We ran LDA+U on a two-dimensional structure of NiTiO<sub>2</sub>Br<sub>2</sub> (space group Pmm2) (1 monolayer) (remark: doubtful) and found that its E<sub>vac</sub> − E<sub>VBM</sub> is 6.56 eV.
When a (110) slab of hawleyite (CdS) (film thickness 10.4 Å) is calculated with PW91, the E<sub>vac</sub> − E<sub>VBM</sub> is 5.99 eV. Experimentally, CdS (phase not stated) has an ionisation energy of 6.7 eV (single crystal, (110) face, 1x1 surface).